HSE06 on r2SCAN geometries predicts that an O atom (bonded to 3 Ga; 3.14 Å from the defect) at an O vacancy holding one H (charge -1; as H on metal; the missing O was bonded to 2 In and 1 Zn; nearest metals In at 1.8 Å, In at 1.8 Å, Zn at 2.0 Å, Ga at 3.0 Å and Ga at 3.4 Å) in amorphous InGaZnO4 cooled from the melt at 3 K/ps (remark: such values missed their lab check; a learned potential made the glass; metals trap two of the electrons, and in HSE06 such forms are almost never as stable as charge +1) has a ¹⁷O C_Q of 6.45 MHz. DD-r2SCAN gives the point defect In_Hf in HfO2 (space group Pca2_1) (most favourable atomic arrangement for each defect charge) (remark: not checked against measurements) a lowest diagonal component of the elastic dipole tensor in its principal axes, for charge state -1 and a Fermi level at the valence band edge (positive if it swells the crystal) of 2.9 eV, an intermediate principal double-force moment of the defect (elastic dipole, positive = expansive), charge -1, Fermi level at the top of the valence band of 6.3 eV and a highest principal component of the elastic dipole tensor, P_max (charge state -1, Fermi level at the valence band maximum, positive for expansion of the host) of 6.6 eV. r2SCAN gives the (H_i–S_O) defect complex in low quartz (SiO2) (charge -1, C1 symmetry, local vibrational mode: the only one, mainly a stretch of Si-H) a Δω_harm (H→D at the defect) of -632.6 cm-1, a harmonic H/D frequency ratio with the defect's H replaced by D of 1.395 and a change in harmonic wavenumber when one silicon-28 atom 1.48 Å from the defect's hydrogen is replaced by silicon-30 of -1.7 cm-1. ωB97X-D3(BJ) predicts that the post-reaction complex of the ligand exchange Ti(CH3)Cl3 + Al(CH3)3 → Ti(CH3)2Cl2 + Al(CH3)2Cl in the gas phase (S = 0) has a S − S(separated reactants) at 298 K and 1 bar of -163.8 J/(mol K), a Cl–Al distance for the extra bond between the two reactants of 2.29 Å, a bond order (Mayer) of the additional Cl···Al bonding interaction between the reactants of 0.60 and a Hirshfeld charge of the first reactant fragment of 0.01 e. TASK gives a near-interface interstitial H atom in the pseudomorphic Al0.25Ga0.75N-on-GaN(0001) stack (interface 1: Ga-face GaN(0001)/Al0.25Ga0.75N, 5.3 Å into GaN, coordination: 1 N (q = +1), 3 Ga (q = -1)) (remark: one site in one model; one charge is only metastable; the same calculation in HSE06 missed its lab check) a thermodynamic charge-state transition energy (+1/0) from the valence band top of GaN of 3.41 eV. r2SCAN predicts that an O atom (bonded to 2 Ga and 2 Zn; 3.57 Å from the defect) at interstitial H (charge +1; as a hydroxyl; nearest metals Zn at 2.4 Å, Zn at 2.4 Å, Zn at 2.5 Å, Ga at 2.6 Å and Ga at 2.7 Å) in amorphous ternary oxide containing gallium and zinc in a mole ratio of 1 to 1 (remark: not checked against measurements; a learned potential made the glass; includes a lasting rearrangement of the glass; without the cell's charged background, about 0.2 eV higher per unit of positive charge; with the core hole its sign may differ) has an O 1s binding energy shift in the initial-state approximation, relative to the O mean in the pristine film of 0.16 eV and a defect-induced initial-state shift in the O 1s binding energy of the same atom of 0.03 eV. PBE0-D3(BJ)//ωB97X-D3(BJ) predicts that electron-impact ion-pair formation from gas-phase BHBr2 giving BBr2⁺ and H⁻ (remark: not checked against measurements) has a thermochemical threshold at 0 K of 10.85 eV. transition-state theory on PBE0-D3(BJ) gives the gas-phase reaction SiF4 + H2S → SiF3(SH) + HF (remark: not checked against measurements; the barrier from the reactants' complex may be much higher) a log10 k_eff (s⁻¹) per molecule at 100 Pa co-reactant pressure and 200 °C of -13.7, a log10 k_eff (s⁻¹) per molecule at 100 Pa co-reactant pressure and 300 °C of -10.7 and a log10 k_eff (s⁻¹) per molecule at 100 Pa co-reactant pressure and 400 °C of -8.6. vdW-DF2 predicts that TiCl4 on O-precovered Ir(111) (quarter monolayer, fcc hollows, 2×2 periodicity) (coverage 0.98 × 10¹⁴ cm⁻², molecular state) (remark: not checked against measurements) has an adsorbate binding energy E_b (more negative = stronger binding) of -1.01 eV. ωB97X-D3(BJ) predicts that gaseous Sn(NH2)⁺ (singlet, cation of: amidotin) has a mode 1 harmonic frequency (6 modes sorted low to high) of 532 cm-1, a mode 2 harmonic frequency (6 modes sorted low to high) of 589 cm-1, a mode 3 harmonic frequency (6 modes sorted low to high) of 706 cm-1, a mode 4 harmonic frequency (6 modes sorted low to high) of 1558 cm-1, a mode 5 harmonic frequency (6 modes sorted low to high) of 3538 cm-1 and a mode 6 harmonic frequency (6 modes sorted low to high) of 3630 cm-1. DD-PBE0 on HSE06 geometries gives the (V_Si–O_C) defect complex in 4H-SiC (4H polytype, charge -1, spin 1/2, on the hexagonal site of C and the quasi-cubic site of Si, about C1 symmetry, nucleus: C with 3 Si at 1.78 to 1.79 Å, 3.37 Å from the atom with the most spin) an isotropic ¹³C hyperfine coupling constant of 21.0 MHz, a b(¹³C) (where A∥ = a + 2b) of 7.96 MHz and an integrated spin magnetization in the atom's Voronoi volume of 0.087 electrons. r2SCAN gives the point defect Mo_C in C (space group Fd-3m) (charge q = 0, 2S = 2) an onsite force constant Φ_ii of the molybdenum atom along any direction of 42.2 eV/Å².